Computed values

crystal & symmetry & functional & ΔEf [eV atom⁻¹] \\
\hline
AgIn17Sb6S36 & Pm & HSEsol & -0.52 \\
hexagonal Se1 Te1 Tl1 Y1 & P6_3mc, hexagonal & r2SCAN+rVV10 & -1.41 \\
Li2BaGe2N4 & P4/m & r2SCANh & -0.48 \\
Ba2Sr3Rh9P7 & P-6 & DFT (r2SCAN) & -0.89 \\
rhombohedral Li3CuTa8O22 (lithium copper tantalum oxide) & R3, rhombohedral & r2SCANh & -2.89 \\
triclinic Cs8 Fe8 Ge15 O48 Sn1 & P1, triclinic & r2SCAN+U & -1.90 \\
monoclinic HfTaNbC3 (hafnium tantalum niobium carbide) & C2/m, monoclinic & DFT (r2SCAN) & -0.83 \\
rhombohedral Sb9 Te4 & R-3m, rhombohedral & optB88-vdW & -0.02 \\
MgBe8C3N2 & P-3m1 & DFT (r2SCAN) & -0.61 \\
triclinic Ge16 O48 Ti7 W1 & P1, triclinic & hybrid DFT (HSE06) & -2.10 \\
Ba3Mo2O9 & R-3c & DFT (r2SCAN) & -2.79 \\
LiPa3O8 & I4/mmm & B3LYP & -3.81 \\